| crystal | system | functional | remark | thermochemical threshold energy at 0 K [eV] |
|---|---|---|---|---|
| gas-phase reaction e + InOF → InF + O⁺ + 2e | - | CCSD(T)//ωB97X-D3(BJ) | not checked against measurements | 15.53 |
| dissociative electron capture by gaseous HfF2(OH) to form the HfF2⁻ anion and neutral OH | - | B2GP-PLYP-D3(BJ)//ωB97X-D3(BJ) | not checked against measurements | 4.74 |
| electron-attachment-induced cleavage of vapor-phase ZnH(CF3) into neutral Zn(CF3) and the atomic hydrogen anion | - | CCSD(T)//ωB97X-D3(BJ) | not checked against measurements | 2.68 |
| the gas-phase dissociative ionization e⁻ + HOCO → CO2 + H⁺ + 2 e⁻ | parent molecule: hydroxyformyl radical | PBE0-D3(BJ)//ωB97X-D3(BJ) | not checked against measurements | 13.62 |
| gas-phase dissociative ionization e⁻ + InMe(CF3) → In(CF3) + CH3⁺ + 2 e⁻ | - | PBE0-D3(BJ)//ωB97X-D3(BJ) | not checked against measurements | 10.98 |
| electron-attachment-induced cleavage of vapor-phase AuF3 into neutral AuF2 and the atomic fluorine anion | - | ωB97M-V//ωB97X-D3(BJ) | not checked against measurements | -1.60 |
| gas-phase dissociative ionization e⁻ + GeMe(OH) → GeMe⁺ + OH + 2 e⁻ | - | PBE0-D3(BJ)//ωB97X-D3(BJ) | not checked against measurements | 11.29 |
| gas-phase dissociative electron attachment e⁻ + GaH2(NEtMe) → GaH2⁻ + NEtMe | - | PBE0-D3(BJ)//ωB97X-D3(BJ) | not checked against measurements | 2.14 |